Computed values

Calculations on the etch step (*Ge)2(*GeH)GeCl + HCl(g) → (*Ge)2GeCl2 + *GeH2 (HCl breaking the Ge-Ge dimer bond) on hydrogen-passivated Ge(100)-2×1 surface with one hydrogen atom on each dimer atom (computational cell spanning 1.28 nm² in the surface plane) with r2SCAN+rVV10 (remark: not checked against measurements) yield an E$_{ads}$ = E(surface + reactant) − E(surface) − E(reactant) of -0.27 eV, a ΔE$_{rxn}$ from isolated reactants to product of -0.11 eV and a reaction energy from separated reactants to product at the most favorable site found of -0.48 eV.
Calculations on interstitial Mn in zinc-blende SiGe [F-43m] (an ordered alloy, charge +2, spin 5/2, about Td symmetry, nucleus: Ge with 4 Si at 2.40 Å, 4.91 Å from the atom with the most spin, mean of 4 alike) with DD-PBE0 on HSE06 geometries (remark: the isotropic part lacks core polarization) yield a ⁷³Ge Fermi contact hyperfine interaction of -0.55 MHz and a ⁷³Ge axial hyperfine parameter b (defined by A∥ = a + 2b) of -0.34 MHz.
With PBE0-D3(BJ)/SMD//B3LYP-D4 with 12 explicit outer waters, we obtain for the acid dissociation [Au(CH$_2$N$_5$)(H$_2$O)] ⇌ [Au(CH$_2$N$_5$)(OH)]⁻ + H⁺ in water (ligand, in any protonation state: 5-aminotetrazolate) (remark: the same calculation in ωB97M-V/SMD missed its lab check; the method's mean absolute error on like measurements is 2.2 log units) an acidity constant pK_a at 25 °C of 6.3.
Calculations on one impact of a neutral 15 eV Ar atom on (111) face of copper, initially clean, with 9.1 Cl per nm² added (impinging along the normal, 0.1 Å off the middle of the widest gap between top atoms, lateral distances 0.09 Å to Cu sitting 0.5 Å below the top and 1.39 Å to Cu sitting 2.5 Å below the top, 0 K slab, when the force on the projectile peaks) with r2SCAN (remark: not checked against measurements; one trajectory, not a mean) yield a potential energy U, with U = 0 for the slab at rest and the projectile infinitely far away of 10.26 eV.
Calculations on atomic H adsorbed on Si-terminated tetragonal MoSi2(112) precovered with 9.7 CO per nm² (1.24 nm² cell) with optB88-vdW//rev-vdW-DF2 (remark: the same calculation in rev-vdW-DF2 missed its lab check on clean surfaces; the surface itself rearranges; the layer rearranges into a lower form than its reference; may include a further rebuilding of the surface) yield an E$_{form}$ (ref. H$_2$(g)) of 1.89 eV and an adsorption energy relative to that on the clean surface (positive = destabilized) of 2.42 eV.
With B3LYP-D4/C-PCM, we obtain for the first transition state in the aqueous cleavage of the Si-O bond of Si(OH)3-OPO(OH)2 (a cluster model of phosphosilicate glass) by F⁻ with NH4⁺ (3 further explicit waters, etchant at 1 mol/L, its parts already together, associative path; at this point: Si-F forms) an internuclear distance of the scissile Si–O bond to the leaving group of 1.653 Å, a magnitude of the imaginary frequency ν‡ of 178 1/cm, a forming Si–F bond distance of 2.238 Å and an angle between the forming bond and the leaving-group bond of 82 deg.
With r2SCAN+rVV10, we obtain for the reaction Na-O + NH3 → Na-NH2 + H-O of one molecule with one Na-O bond in Na$_2$Si$_2$O$_5$ (amorphous) (lowest located in a site search for this bond type) (remark: this method missed its lab check on reaction energies; a learned potential made the glass; the search is unsure in glasses with a metal; includes a lasting rearrangement of the glass) a reaction energy ΔE referenced to the isolated molecule and the bare glass, negative if favorable of 0.14 eV.
Calculations on wz-GaN with a cation-site In concentration of 16.7% (film orientation (0001), +1% biaxial strain, single quasi-random Ga$_{40}$In$_8$N$_{48}$ supercell, lowest unconstrained path located for switching 48 formula units) with HSE06 on r2SCAN+rVV10 geometries (remark: not checked against measurements) yield a polarisation switching barrier of 105.9 meV per formula unit.
Calculations on Ti on In's site next to a vacancy of In in bixbyite In2O3 [Ia-3] (charge -2, on the In site with 6 O at 2.18 Å and the In site with 6 O at 2.13 to 2.23 Å, atom: Ti with 6 O at 1.82 to 2.23 Å, part of the defect) with r2SCAN yield a ground-state partial charge on titanium from Bader analysis of 2.28 e.
Calculations on a Ga atom (bonded to 4 O; 3.39 Å from the defect) at interstitial H (charge -1; as a hydroxyl; nearest metals Zn at 2.3 Å, Ga at 2.5 Å, Ga at 3.1 Å, Zn at 3.4 Å and Ga at 3.4 Å) in amorphous gallium zinc oxide with an atomic Ga:Zn ratio of 2:1 with r2SCAN (remark: not checked against measurements; a learned potential made the glass; metals trap two of the electrons; without the cell's charged background, about 0.2 eV higher per unit of positive charge; with the core hole its sign may differ) yield an initial-state ΔBE(Ga 1s) vs. the Ga mean in the defect-free film of -0.09 eV and a defect-induced initial-state shift in the Ga 1s binding energy of the same atom of -0.02 eV.
With transition-state theory with Eckart tunneling on ωB97M-V//ωB97X-D3(BJ), we obtain for the gas-phase protolysis TaH3Cp2 + CH3OH → TaH3(CH3O)Cp + CpH (remark: this method missed its lab check on rates) a high-pressure-limit log₁₀(reaction efficiency per collision) at 100 °C of -23.9, a high-pressure-limit log₁₀(reaction efficiency per collision) at 200 °C of -19.9, a high-pressure-limit log₁₀(reaction efficiency per collision) at 300 °C of -17.2 and a high-pressure-limit log₁₀(reaction efficiency per collision) at 400 °C of -15.3.
With HSE06, we obtain for Ru diffusing interstitially in cubic yttrium sesquioxide (path: the lowest for long-range travel, charge +2) (remark: a change of spin could lower the barrier; the supercell may bias an open shell's anisotropy; not checked against measurements) a lowest principal component of the activation elastic dipole tensor, transition state minus the orientation average of the ground state (positive if the crystal expands) of -9.6 eV, a middle eigenvalue of ΔP = P$_{saddle}$ − ⟨P$_{ground}$ state⟩, with ⟨ ⟩ the average over orientations (positive for lattice expansion) of 3.3 eV and a max. principal value of the migration dipole tensor, transition state minus orientational average of the ground state (> 0 for expansion) of 14.6 eV.
Calculations on substitutional Mn on the B site in zinc-blende boron nitride (charge 0, spin 2, about D2d symmetry, nucleus: B with 4 N at 1.54 to 1.58 Å, 2.6 Å from the atom with the most spin, mean of 8 alike) with HSE06 (remark: the ground state is unsure) yield an atomic spin population (Voronoi partitioning) of 0.013 electrons, an integrated s spin density inside the atomic PAW sphere of 0.003 electrons and a net p-electron spin within the atom's projector augmented-wave sphere of 0.005 electrons.
With ωB97M-V//r2SCAN+rVV10, we obtain for the reaction SnI3* + F* → Sn vacancy + SnFI3(g) at a top Sn atom (originally bonded to 6 F) on SnF$_4$ (001) surface (simulation cell with a 1.65 nm² cross-section parallel to the surface) (remark: not checked against measurements; a state may be metastable) a desorption energy of the volatile etch product of 2.10 eV.
Calculations on the reaction TiI4* + Si* → TiI3* + SiI* on Si/Ti-terminated C54-TiSi2(131) (axes a < b < c) with rev-vdW-DF2 (remark: this method puts whole depositions too far uphill) yield a reaction energy for separately adsorbed reactants and products of -0.07 eV.
With r2SCAN, we obtain for substitutional Sn on the P site in 3C-gallium monophosphide (spin-polarized, total moment 2 μB at charge state +1 and 1 μB at charge state 0) (remark: the spin is unsure) a generalized coordinate change ΔQ, charge states +1/0 of 1.59 amu^½ Å and a largest shift in atomic position between the relaxed +1 and 0 charge states of 0.09 Å.
With r2SCAN+rVV10, we obtain for the etch step (*O)Si(OH)3 + H2O(g) → *OH + Si(OH)4(g) (H2O breaking the last Si-O back bond; once the site has reacted with 2 H2O) on amorphous SiO$_2$ with a free OH density of 1.4 nm⁻² (four-coordinate Si site, Si-O = 1.61/1.63/1.63/1.63 Å in the initial state, 1.63 Å bond dissociates, 1.45 nm² periodic cell) (remark: one patch of a glass that a learned potential made; one site of one small amorphous model; the reference surface relaxed to a lower form; the surface is metastable, as it has a lower form; charges from the smooth valence density) a partial charge (Bader) on the reacting silicon at the transition state of 3.23 e and a partial charge (Bader) on the reacting hydrogen at the transition state of 0.68 e.
Calculations on substitutional Mn on the Hf site in tetragonal hafnium(IV) silicate [I4$_1$/amd] (spin-polarized, total moment 4 μB at charge state -1 and 5 μB at charge state -2) with HISS (remark: such values missed their lab check) yield an E$_{rel}$ (q = -1, from the q = -2 geometry) of 1.35 eV, a Huang-Rhys parameter for charge state -1, from the relaxed geometry of charge state -2 of 33, an effective vibrational energy ħΩ of the charge -1 state along the -1/-2 configuration coordinate of 35 meV, an E$_{rel}$ (q = -2, from the q = -1 geometry) of 1.55 eV, a Huang-Rhys parameter for charge state -2, from the relaxed geometry of charge state -1 of 41 and an effective vibrational energy ħΩ of the charge -2 state along the -1/-2 configuration coordinate of 33 meV.
With r2SCAN, we obtain for O on As's site next to a vacancy of As in zinc-blende GaAs [F-43m] (net spin 0 μB at charge +2 and 1 μB at charge +1, in a metastable form at charge +2) (remark: one charge is never the lowest (negative U); such values missed their lab check) an E$_{rel}$ (q = +2, from the q = +1 geometry) of 0.46 eV and an E$_{rel}$ (q = +1, from the q = +2 geometry) of 0.40 eV.
Calculations on interstitial-type O defect near the boundary of non-crystalline HfO$_2$ on non-crystalline InGaZnO$_4$ (in a-InGaZnO$_4$, 5.9 Å from interface 2, bonded to 1 In, 1 O and 1 Zn for q = 0, to 1 Ga, 1 In and 1 Zn for q = -2) with TASK (remark: one site in one model; the glass itself may hold the carrier; its depth differs with its charge; the same calculation in HSE06 missed its lab check) yield a defect level (0/-2) above E$_V$ of a-InGaZnO$_4$ of 0.79 eV.
Calculations on an O atom (bonded to 2 In and 2 Zn; 2.83 Å from the defect) at interstitial H (charge +1; as a hydroxyl; nearest metals Zn at 2.4 Å, Zn at 2.5 Å, Zn at 2.5 Å, Zn at 2.6 Å and Zn at 2.6 Å) in amorphous indium zinc oxide with an atomic In:Zn ratio of 1:5 with r2SCAN (remark: not checked against measurements; a learned potential made the glass; includes a lasting rearrangement of the glass; without the cell's charged background, about 0.2 eV higher per unit of positive charge; with the core hole its sign may differ) yield an initial-state ΔBE(O 1s) vs. the O mean in the defect-free film of 0.04 eV and a defect-induced initial-state shift in the O 1s binding energy of the same atom of 0.14 eV.
With r2SCAN on r2SCAN+rVV10 geometries, we obtain for Hf-substituted 2H-WS$_2$ (P63/mmc, 4.17% of W replaced, N_Hf = 7.7×10²⁰ cm⁻³) (layered bulk, neutral dopants in a periodic supercell, undoped r2SCAN+rVV10 lattice parameters, without SOC) (remark: not checked against measurements; its carriers just fill a band of the ordered array, and might be free in a random alloy) a calculated bandgap shift upon doping, measured between the host-like band edges of -0.088 eV.
With rev-vdW-DF2, we obtain for CH$_3$CH(CH$_3$)OH* dissociation to CH$_3$CH(CH$_2$)OH* + H* on CH$_2$CHCH$_2$/Rh(111) with 3.0 CH$_2$CHCH$_2$ species/nm² (1.01 nm² of surface per periodic cell) (remark: this method missed its lab check on clean surfaces' barriers; any barrier to entering the layer is left out) an apparent activation barrier, referenced to the gas-phase reactant of 0.19 eV.
With HSE06 ΔSCF on r2SCAN geometries, we obtain for a Zn atom (with a share of the trapped electrons; neighbours O at 1.99, 2.05 and 2.17 Å; nearest metal Zn at 2.42 Å; 4.03 Å from the defect) at interstitial H (charge -1; as a hydroxyl; nearest metals Zn at 2.5 Å, Zn at 2.5 Å, Zn at 3.3 Å, Zn at 3.4 Å and Zn at 3.6 Å) in amorphous gallium zinc oxide with an atomic Ga:Zn ratio of 1:5 (remark: not checked against measurements; a learned potential made the glass; it may ionize in a larger cell; metals trap two of the electrons, and in HSE06 such forms are almost never as stable as charge +1; without the cell's charged background, about 0.2 eV higher per unit of positive charge) a Zn 2p XPS binding energy shift vs. the mean over Zn atoms in the defect-free film of -0.47 eV.
Calculations on an O atom (bonded to 1 In and 2 Ga; to 2 In and 2 Ga without the defect; 2.89 Å from the defect) at an O vacancy (charge 0; the missing O was bonded to 1 In and 2 Ga; nearest metals Ga at 1.7 Å, In at 1.8 Å, Ga at 2.4 Å, Ga at 3.4 Å and Ga at 3.4 Å) in amorphous In-Ga oxide (In:Ga = 1:2) with HSE06 on r2SCAN geometries (remark: such values missed their lab check; a learned potential made the glass; it may ionize in a larger cell) yield a ¹⁷O QCC (C_Q) of -3.27 MHz.
With HSE06 ΔSCF on r2SCAN geometries, we obtain for an In atom (with a share of the trapped electrons; neighbours O at 2.09, 2.20, 2.31 and 2.32 Å; nearest metal In at 2.89 Å; 2.71 Å from the defect) at interstitial H (charge -1; as a hydroxyl; nearest metals Ga at 2.5 Å, In at 2.7 Å, In at 2.9 Å, In at 2.9 Å and In at 2.9 Å) in amorphous indium gallium zinc oxide with an atomic ratio of In:Ga:Zn = 10:1:1 (remark: not checked against measurements; a learned potential made the glass; metals trap two of the electrons, and in HSE06 such forms are almost never as stable as charge +1; without the cell's charged background, about 0.2 eV higher per unit of positive charge) an In 3d XPS binding energy shift vs. the mean over In atoms in the defect-free film of -0.35 eV.
With LAK on r2SCAN geometries, we obtain for an O atom (neighbours Ga at 1.85 Å (which has 4 O), Ga at 1.93 Å (5 O), Ga at 1.99 Å (4 O); 2.76 Å from the defect) at an O vacancy holding one H (charge 0; as H on metal; the missing O was bonded to 3 Ga; nearest metals Ga at 1.8 Å, Ga at 2.1 Å, Ga at 2.1 Å, In at 3.2 Å and Ga at 3.4 Å) in amorphous indium gallium oxide with an atomic In:Ga ratio of 1:5 (remark: a learned potential made the glass; it may ionize in a larger cell; this form is never the stable one in HSE06) a local s spin magnetization inside the PAW sphere of 0.008 electrons and an α minus β p-electron population in the atom's PAW sphere of 0.029 electrons.
With DD-PBE0 on HSE06 geometries, we obtain for In on Si's site next to interstitial Cr in diamond cubic Si [Fd-3m] (charge 0, spin 5/2, about C3v symmetry) a net spin magnetization summed over all Cr sites of 3.73 electrons, a net spin magnetization summed over all In sites of 0.06 electrons and a net spin magnetization summed over all Si sites of 1.21 electrons.
With HSE06, we obtain for La on Al's site next to Si on Al's site in α-Al2O3 [R-3c] (in its lowest form at each charge) (remark: not checked against measurements) a defect relaxation volume in charge state -1 at E$_F$ = E$_{VBM}$ of 28.3 Å³, an Ω$_{rel}$ for q = -1 with E$_F$ at the conduction-band minimum of 20.1 Å³, a formation energy shift per percent of tensile biaxial (001) strain, q = -1, at E$_F$ = E$_V$ of -931 meV/%, a lowest slope of formation energy vs. tensile strain among defect orientations, uniaxial stress along [100], charge -1, Fermi level at the valence band maximum of -356 meV/% and a strain coefficient of the formation energy (tension positive) for uniaxial loading along [100] with free lateral relaxation, most positive over orientations, charge -1, Fermi level at E$_V$ of -289 meV/%.
With PBEsol on HSE06 geometries, we obtain for a complex of substitutional La on the Hf site and substitutional Ga on the Hf site in hafnium zirconate [Pc] (polar orthorhombic phase, Hf and Zr in alternate (001) planes, charge -1, spin 1/2, about C1 symmetry, nucleus: Hf with 7 O at 2.07 to 2.19 Å, 2.13 Å from the atom with the most spin) (remark: this charge is never the stable one; the isotropic part lacks core polarization) a Hf-177 isotropic HFCC of -10.8 MHz and a ¹⁷⁷Hf anisotropic hyperfine parameter b (A∥ = a + 2b) of -0.29 MHz.
Calculations on an O atom (bonded to 1 Ga and 2 Zn; 3.76 Å from the defect) at an O vacancy holding one H (charge +1; as H on metal; the missing O was bonded to 1 Ga and 2 Zn; nearest metals Ga at 1.7 Å, Zn at 1.9 Å, Zn at 3.3 Å, Zn at 3.3 Å and Ga at 3.3 Å) in amorphous gallium zinc oxide with an atomic Ga:Zn ratio of 1:2 with r2SCAN (remark: not checked against measurements; a learned potential made the glass; without the cell's charged background, about 0.2 eV higher per unit of positive charge; with the core hole its sign may differ) yield an initial-state ΔBE(O 1s) vs. the O mean in the defect-free film of -0.04 eV and a defect-induced initial-state shift in the O 1s binding energy of the same atom of -0.13 eV.
With r2SCAN+rVV10, we obtain for one NH3 molecule in GeS$_2$ (amorphous) (lowest-energy interstitial site of one cell, centre 2.07 Å from the nearest pristine host atom, shortest contact with the host N···Ge 1.98 Å) (remark: not checked against measurements; a learned potential made the glass; bonds of the glass change) an E(host + dissolved gas) − E(host) − E(free gas) of -1.29 eV and a zero-point energy correction to the solution energy of 0.13 eV.